DFT results

vitreous GeSe, reaction Ge-Ge + CH3OH → Ge-OCH3 + H-Ge of one molecule with one Ge-Ge bond, site-averaged over 3 representative bonds; r2SCAN+rVV10 (remark: barely checked against measurements; a learned potential made the glass; probably about 0.2 eV too low, to judge by coupled cluster on molecules; many such bonds gave no path; at some sites the attacked bond doesn't fully break; at some sites it includes a lasting rearrangement of the glass); saddle-point energy (isolated molecule + pristine glass taken as zero): 2.00 eV
Si₀.₅Ge₀.₅(100)-(2×1), with one Cl on each dimer atom, etch step (*Ge)(*Si)GeCl2 + Cl(g) → (*Si)GeCl3 + *Ge• (Cl• breaking the Ge-Ge back bond; once the site has reacted with 1 Cl2), at a site where one Ge atom starts bonded to Cl at 2.18, Cl at 2.27, Si at 2.44, Ge at 2.53 Å, 1.22 nm² cell; RPBE//r2SCAN+rVV10 (remark: r2SCAN+rVV10 missed its lab check on barriers; includes the strain of a crowded layer; one random arrangement of the alloy; semilocal DFT tends to lower or remove radicals' barriers; the saddle may be that of another motion; without the halogen atom's spin-orbit coupling); TS energy relative to separated reactants: 0.12 eV
hydrogenated amorphous silicon, with 10% H (modelled as H12Si108), reaction Si-H + H2S → Si-SH + H2 of one molecule with one Si-H bond, at one 1.49 Å bond picked as typical, with the attacked Si bonded to 1 H and 3 Si, and the leaving H to 1 Si; r2SCAN on r2SCAN+rVV10 geometries (remark: barely checked against measurements; a learned potential made the glass; other bonds change too; some cells of the glass have a lower form; probably about 0.2 eV too low, to judge by coupled cluster on molecules); saddle-point energy (isolated molecule + pristine glass taken as zero): 2.35 eV
amorphous hydrogenated silicon-rich nitride (SiN:H) with 13 atomic percent hydrogen (simulation cell Si₅₂N₅₆H₁₆), reaction Si-H + HBr → Si-Br + H2 of one molecule with one Si-H bond, typical Si–H bond of 1.48 Å, attacked Si: 1 H, 2 N, 1 Si, leaving H: 1 Si; r2SCAN+rVV10 (remark: barely checked against measurements; the glass is a bond-switching model; probably about 0.2 eV too low, to judge by coupled cluster on molecules; the highest of 3 saddles; a higher saddle may lie on the way); saddle-point energy (isolated molecule + pristine glass taken as zero): 1.78 eV
amorphous Si₄₄O₆₆ (SiOₓ, x = 1.5), reaction Si-O + NH3 → Si-NH2 + H-O of one molecule with one Si-O bond, site-averaged over 3 representative bonds; r2SCAN+rVV10 (remark: barely checked against measurements; the glass is a bond-switching model; probably about 0.2 eV too low, to judge by coupled cluster on molecules); saddle-point energy (isolated molecule + pristine glass taken as zero): 1.84 eV
OH-containing amorphous SiO₂ (OH/Si molar ratio 1/6, cell composition Si₃₆O₇₅H₆), reaction Si-OH + CH3OH → Si-OCH3 + H2O of one molecule with one Si-OH bond, lowest identified by screening such bonds; PBE0-D3(BJ) on r2SCAN+rVV10 geometries (remark: barely checked against measurements; the glass is a bond-switching model; probably about 0.2 eV too low, to judge by coupled cluster on molecules); saddle-point energy (isolated molecule + pristine glass taken as zero): 0.59 eV
densified amorphous SiO2, reaction Si-O + NH3 → Si-NH2 + H-O of one molecule with one Si-O bond, at one 1.62 Å bond picked as typical, with the attacked Si bonded to 4 O, and the leaving O to 2 Si at an angle of 125° to the bond; PBE0-D3(BJ) on r2SCAN+rVV10 geometries (remark: barely checked against measurements; the glass is a bond-switching model; probably about 0.2 eV too low, to judge by coupled cluster on molecules; a higher saddle may lie on the way); saddle-point energy (isolated molecule + pristine glass taken as zero): 2.51 eV
a-SiOCN (11 at.% H, Si₄₀O₄₀N₁₈C₁₀H₁₄ supercell), reaction Si-N + HBr → Si-Br + H-N of one molecule with one Si-N bond, lowest identified by screening such bonds; r2SCAN+rVV10 (remark: barely checked against measurements; the glass is a bond-switching model; probably about 0.2 eV too low, to judge by coupled cluster on molecules; the attacked bond doesn't fully break); saddle-point energy (isolated molecule + pristine glass taken as zero): 0.05 eV